Computed values

1. Sc2GeTiO7 (Cm): MACE-MPA-0 (machine-learned potential) bulk modulus 137 GPa
2. InAlN2 (R-3m): DFT-LDA bulk modulus 223 GPa
3. ordered In0.5Sc0.5N (P3m1, trigonal): DFT (PBEsol) bulk modulus 127 GPa
4. NbSi4CGe4 (R3m, rhombohedral): MACE-MPA-0 (machine-learned potential) bulk modulus 73 GPa
5. L12 NbCo3 (Pm-3m, cubic): DFT (PBE) bulk modulus 242 GPa
6. Sc3Ga3WO12 (R3): PET-OMAD-S (machine-learned potential) bulk modulus 144 GPa
7. ordered Cd0.5Hg0.5ClBr (P2_1/m, monoclinic): PET-OMat-S+D3(BJ) (machine-learned potential) bulk modulus 18 GPa
8. beta-HgS, fixed CdS cell: r2SCAN meta-GGA bulk modulus 69 GPa; vs experimental value: unstrained HgS (cinnabar): bulk modulus 19.4 GPa (isothermal, powder XRD)